Computed values

According to r2SCAN, Sn2Si5Ge (#156) has an energy relative to the composition-weighted average of SnGe3 and SnSi3 in their P3m1 forms of 9.519 meV per atom.